formula  symmetry  case  functional  remark  ⁹¹Zr quadrupole coupling constant C_Q [MHz]  η_Q
monoclinic ZrO₂  P2₁/c, No. 14  platinum substitutional on zirconium, charge +1, spin 1/2, about C1 symmetry, nucleus: Zr with 7 O at 2.04 to 2.34 Å, 2.34 Å from the atom with the most spin  HSE06  not checked against measurements  -41.6  0.55